With BEEF-vdW on rescaled rev-vdW-DF2 geometries, we obtain for a single Rh-for-Ti substitution in the top atomic plane of the Si/Ti-terminated C54-TiSi2(131) slab (lattice parameters a < b < c) (remark: the same calculation in rev-vdW-DF2 missed its lab check on pure metals) a ΔE_sub (Rh from Rh(s), Ti to Ti(s)) of -0.95 eV and an energy of the impurity at this site relative to the same kind of site 4.6 Å deep (negative means more stable here) of -1.27 eV.